Simulation summary

| crystal | space group | system | functional | remark | energy of substitution [eV] |
|---|---|---|---|---|---|
| In3Ga5As8 | Pm | Cd substituting for In (site 1 of 3), 1 in 6 | MACE-MPA-0 (machine-learned potential) | - | 0.2 |
| Bi3SbTe6 | P21/m | Zr substituting for Bi (site 2 of 3), 1 in 12 | r2SCAN | - | -1.7 |
| Mg$_3$K$_2$SiP$_4$ | C2, no. 5 | Cu atom occupying a Mg lattice site (site 1 of 3), 1-in-9 replacement | HSE06 | - | 1.9 |
| In$_2$PtMg$_6$ | P31m, no. 157 | Cd atom occupying an In lattice site, 1-in-12 replacement | PBEsol | - | 0.1 |
| Ag$_2$SrLi$_2$P$_2$ | R-3m, no. 166 | Si atom occupying a P lattice site, 1-in-8 replacement | HSE06 | doubtful: it includes the strain energy of another functional's geometry | 1.7 |
| IrSF | R3m, no. 160 | I atom occupying a S lattice site, 1-in-16 replacement | rVV10 | - | 2.3 |
| BiAs$_2$S$_4$ | P1, no. 1 | Te atom occupying a Bi lattice site (site 1 of 2), 1-in-4 replacement | HSE06 | doubtful: it includes the strain energy of another functional's geometry | 1.6 |
| Ni3Zn4 | P63/m | Au substituting for Zn (next to 9 Ni and 3 Zn), 1 in 16 | WC | doubtful: it includes the strain energy of another functional's geometry | 0.6 |
| CdI2-type HfTe$_2$ | - | Mg atom occupying a Hf lattice site, 1-in-9 replacement | r²SCAN+rVV10 | - | 1.7 |
| VNb$_2$TaN$_4$ | Pmm2, no. 25 | Pb atom occupying a Ta lattice site, 1-in-4 replacement | vdW-DF-cx | doubtful: it includes the strain energy of another functional's geometry | 8.1 |
| Lu3TlC | Pm-3m | La substituting for Lu, 1 in 24 | PBEsol | - | 1.0 |
| Al$_2$SrSe$_4$ | Cccm, no. 66 | Hg atom occupying an Al lattice site, 1-in-16 replacement | r²SCAN+D3(BJ)-ATM+SOC | doubtful: it includes the strain energy of another functional's geometry | 3.5 |